DFT results

DFT (PBE) gives InAl5Sb6 (No. 157) ((10-10) in-plane biaxial strain of +2.4%) a hole effective mass (harmonic mean over directions) of 0.113 m₀, a strain energy of 10.76 meV/atom and a half-trace of the in-plane stress tensor (compression negative) of 2.256 GPa.